Simulation summary

monoclinic Sn3As2P in C2/m | SCAN+rVV10 | energy of mixing from SnP and SnAs in the C2/m structure 3.762 meV/atom